Simulation summary

* Cs7Rb (Fm-3m): r2SCAN calculated density 1.76 g/cm^3, signed distance to the hull of all other phases (positive above) 12 meV per atom, cohesive energy (E_coh) 0.69 eV/atom, density of states at the Fermi level 1.25 per eV per atom
* Li2MgHfO4 (P-4m2): an optimally tuned hybrid with spin-orbit coupling theoretical Eg 6.5 eV
* ZnGa8Al3As12 (P-42m): r2SCAN theoretical Eg 0.0 eV
* Na2NiGa6Al20O41 (C2/m): r2SCAN shear modulus G 93 GPa, Young's modulus E 236 GPa
* CsSrI3 (Cmcm), (010) facet: r2SCAN E_surf 0.2 J m-2
* TiSiAs (Pnma): r2SCAN net magnetic moment μ 0.0 μB/atom
* LuAlO3 (P6_3/mmc), (10-11) facet: r2SCAN E_surf 1.4 J m-2
* MgInO(BO3) warwickite: r2SCAN+U, scaled to measurement r2SCAN+U-derived photon energy of Mn(II) emission 1.87 eV
* Zn9O8(OH)F (Pm): HSE06+D3 net magnetic moment μ 0.0 μB/atom
* TaW2Mo2 (I4/mmm): r2SCAN enthalpy of formation -0.1 eV/atom
* LaSc18Hf5N24 (I4/mmm): r2SCAN enthalpy of formation -2.1 eV/atom
* KBa3TaO6 (R-3c): r2SCAN shear modulus G 40 GPa, Young's modulus E 104 GPa
* La4Sc4PS10Cl (P1), V_{Sc}[0] center, Sc-rich: r2SCAN defect formation enthalpy ΔHf 4.9 eV
* HfTa2Nb2W12Os2 (C2/m), V_{Nb}[0] center, Nb-rich: r2SCAN defect formation enthalpy ΔHf 4.1 eV
* Nd2TbTaN4 (C2/c): PBEsol bulk modulus B0 188 GPa
* TaNbSb (P4/nmm): r2SCAN atomic volume 20 Å³/atom